DFT results

Crystal	System	Functional	Remark	Energy change from the stoichiometric interface (relative to O2 and N2 at 0 K, uncorrected) [eV per O replaced]
a shorted capacitor of polar (Pca21) Hf0.5Zr0.5O2 (001) between Ti-ended TiN(111) electrodes	8 cation planes thick, ordered alloy, rock-salt TiN strained to fit the film, abrupt single-domain model, polarization counted from cubic fluorite, with 1/2 O removed and 1/2 N added for each outermost cation at its top interface, polarized away from the top interface	RPBE on r2SCAN+rVV10 geometries	not checked against measurements; the film became distorted at an interface; the reference film became distorted at an interface; includes any change in the interface's reconstruction	1.91